{"compound": "trigonal BaY₂S₃", "space_group": "P-3m1", "system": "Sc(Y), 1 in 8", "method": "r2SCAN+SOC", "DOS within ~0.4 eV of EF [states/eV per atom]": 0.389}
{"compound": "purple plague (AuAl₂)", "method": "DFT-LDA", "DOS within ~0.4 eV of EF [states/eV per atom]": 0.289}
{"compound": "rhombohedral Sc₂IrCo₃", "space_group": "R-3m", "method": "DFT (PBEsol)", "DOS within ~0.4 eV of EF [states/eV per atom]": 1.233}
{"compound": "monoclinic Ag₈Si", "space_group": "C2/m", "method": "optB88-vdW", "remark": "doubtful", "DOS within ~0.4 eV of EF [states/eV per atom]": 0.268}
{"compound": "tetragonal ZrTiCu₂Si₄", "space_group": "P4mm", "system": "neutral Cu(Zr), 32-atom cell", "method": "MS0", "DOS within ~0.4 eV of EF [states/eV per atom]": 0.339}
{"compound": "tetragonal VAu₃", "space_group": "I4/mmm", "method": "r2SCAN meta-GGA", "DOS within ~0.4 eV of EF [states/eV per atom]": 0.671, "largest atomic spin magnetic moment [μ_B]": 2.563}
{"compound": "trigonal Fe₂Co₃Ge", "space_group": "P-3m1", "method": "HSE06 hybrid DFT", "DOS within ~0.4 eV of EF [states/eV per atom]": 0.097, "electron spin polarization in an energy window around EF [%]": 88.22, "largest atomic spin magnetic moment [μ_B]": 3.339}
{"compound": "tetragonal BaCaTa₂O₆", "space_group": "P4/mmm", "system": "neutral Vac(Ca), 40-atom cell", "method": "r2SCAN meta-GGA", "DOS within ~0.4 eV of EF [states/eV per atom]": 0.223}
{"compound": "monoclinic Sr₂IrPtGa₄", "space_group": "Pm", "method": "v2-sregTM", "DOS within ~0.4 eV of EF [states/eV per atom]": 0.470}
{"compound": "cubic Sc₆In₂N", "space_group": "Fm-3m", "method": "AM05", "DOS within ~0.4 eV of EF [states/eV per atom]": 0.904}
{"compound": "tetragonal Sc₂Rh₅CuB₂", "space_group": "P4/mbm", "system": "C(B), 1 in 8", "method": "r2SCAN+D3(BJ)-ATM", "DOS within ~0.4 eV of EF [states/eV per atom]": 0.458}
{"compound": "tetragonal Zr₂Cu₂GeSiSb₂", "space_group": "P-4m2", "system": "neutral Cu(Zr), 32-atom cell", "method": "DFT (PBEsol)", "DOS within ~0.4 eV of EF [states/eV per atom]": 0.302}